crystal & case & functional & remark & +4/+3 thermodynamic transition level with respect to the VBM of bixbyite In2O3 [eV] \\
\hline
O vacancy with one extra N atom near the interface between (001)-oriented bixbyite In2O3 and an amorphous Al2O3 overlayer & site in bixbyite In2O3, depth 2.4 Å, origin at interface 1 & TASK & one site in one model; a metastable level in HSE06; the defect moves or rebonds away from this site; includes a wider rearrangement of the stack; an unsure charge correction; the same calculation in HSE06 missed its lab check & 1.51 \\